| Crystal | Space group | Case | Method | Remark | Result |
|---|---|---|---|---|---|
| boron and yttrium co-doped AlN, rocksalt phase, at 12.5% and 12.5% of the cation sites, respectively | - | stress-free, one quasi-random Al36B6Y6N48 cell | LDA | not checked against measurements | unit-cell dimension a 4.176 Å |
| MgPd5P | P4/mmm | - | GGA-PBEsol | - | length of lattice vector a 3.8842 Å; lattice constant c 6.8564 Å |
| perovskite SrTiO3 with 2 substitutional In_Ti and 1 V_O in 4 formula units | - | lowest arrangement found, stress-free, space group Cm, pseudocubic axes a ≤ b ≤ c | GGA-PBEsol | not checked against measurements | length of lattice vector a 3.966 Å; b-axis length 4.048 Å; lattice constant c 4.086 Å; V_cell/Z 65.56 Å^3; average cation–anion–cation bond angle between linked octahedra 157.4 °; maximum angular distortion of the unit cell from 90° 2.0 ° |
| wurtzite AlN with Zn on 8.33% of the cation sites and Sn on 8.33% of the cation sites | - | stress-free, one quasi-random Al40Zn4Sn4N48 cell | GGA-PBEsol | not checked against measurements | unit-cell dimension a 3.156 Å; c 5.060 Å |